Calculated properties

Within r2SCAN+rVV10 with HSE06 band edges, cadmium on the magnesium site (Cd_Mg) in Mg₂Cd₃TeS₄ in I-4m2 (under the most favorable growth conditions for the defect) is found to have a ΔHf (EF = E_VBM + Eg/2) of -0.09 eV.